{"compound": "InSbTe2", "system": "sheet", "method": "PBEsol", "remark": "doubtful", "DOS near EF (about ±0.4 eV) [states/eV per atom]": 0.311}
{"compound": "B6Lu2Mg", "space_group": "No. 191", "method": "r2SCAN", "compression modulus [GPa]": 172}
{"compound": "BiCa4O14Sb3", "space_group": "No. 12", "method": "SOGGA11", "calculated energy band gap [eV]": 1.56}
{"compound": "ordered In0.5Ga0.5P0.5Sb0.5", "space_group": "No. 156", "system": "Sn on the P site (SnP), site fraction 1/9", "method": "HSE06", "substitutional energy [eV]": 1.71}